Calculated properties

[PBE] In4Cu [I4/mmm]: calculated energy band gap = 0.0 eV